monoclinic hafnia (P2_1/c), complex formed by a Ba substitutional on Hf and a Ta substitutional on Hf
functional: PBE0
E_b for Ba_Hf^{2-} + Ta_Hf^{+} → (Ba_Hf–Ta_Hf)^{-} (> 0 is attractive): 0.66 eV
E_b for Ba_Hf^{2-} + Ta_Hf^{0} → (Ba_Hf–Ta_Hf)^{2-} (> 0 is attractive): 0.24 eV
E_b for Ba_Hf^{2-} + Ta_Hf^{-} → (Ba_Hf–Ta_Hf)^{3-} (> 0 is attractive): -0.21 eV

monoclinic zirconium dioxide, complex formed by a La substitutional on Zr and H in an interstitial position
functional: HSE06
E_b for Fermi level in the middle of the gap (> 0 is attractive): 0.40 eV
E_b for Fermi level at the conduction band minimum (> 0 is attractive): 0.12 eV
E_b for neutral defects (> 0 is attractive): 4.67 eV